Computed values

r2SCAN molecular dynamics predicts that the recoil ejection of SiH2F from the surface of H-terminated Si(110) (one H per surface Si) after addition of 3.2 HF per nm² (kick along the outward normal to the group SiH2F as a whole, which has 1 Si-Si bond to the surface and whose Si lies 0.95 Å below the highest atom, 1.25 nm² cell at 0 K, one trajectory after a recoil of 5.3 eV) has a perpendicular kinetic energy E⊥ of SiH2F at 11.8 fs of 4.65 eV, a perpendicular kinetic energy E⊥ of SiH2F at 23.8 fs of 3.66 eV, a perpendicular kinetic energy E⊥ of SiH2F at 38.8 fs of 2.62 eV, a perpendicular kinetic energy E⊥ of SiH2F at 55.3 fs of 1.74 eV, a perpendicular kinetic energy E⊥ of SiH2F at 77.8 fs of 0.92 eV and a perpendicular kinetic energy E⊥ of SiH2F at 109.3 fs of 0.47 eV.